- Sn3Si (space group P-4m2), -4.5% biaxial strain in the (100) plane: LDA elastic strain energy 39.03 meV per atom, direction-averaged in-plane stress σip (positive for tension) -4.137 GPa
- orthorhombic AlAg6Sb (space group No. 25): PBE E_f 0.0 eV/atom
- tetragonal GaInSe2 (space group No. 108): HSEsol calculated band gap 0.0 eV
- trigonal Ag2NaBr2I (space group No. 156): PBEsol unit cell dimension a 4.210 Å, c 9.976 Å, mass per unit volume 5.699 g/cm^3, mean nearest-neighbor separation 2.888 Å, minimum first-shell distance around Na 2.928 Å, distance from Na to its farthest first-shell neighbor 3.193 Å
- tetragonal SnNbBa2O6 (space group No. 123): PBEsol (remark: doubtful) electronic density of states near the Fermi level (within about 0.2 eV) 0.243 states/eV per atom
- CuCo2Ni (space group P4/mmm): optB88-vdW average volume per atom 11 Å³ per atom
- rhombohedral Hg2AsCl (space group No. 160): PBE+D3(BJ) electronic density of states near the Fermi level (within about 0.2 eV) 0.166 states/eV per atom
- Ca4P2O (space group I4/mmm): PET-OMAD-S (machine-learned potential) average volume per atom 21 Å³ per atom
- tetragonal Al8Mn4Sc (space group No. 139): WC electronic density of states near the Fermi level (within about 0.4 eV) 0.668 states/eV per atom
- monoclinic Hg3MgGe2Se8 (space group No. 5), ε_biax = +1.6% in the (001) plane: PBE average volume per atom 29 Å³ per atom
- 6R-lead(II) iodide: GLLB-SC me* 0.40 m₀
- MoReS3Se, sheet: rVV10 (remark: doubtful) WF 4.4 eV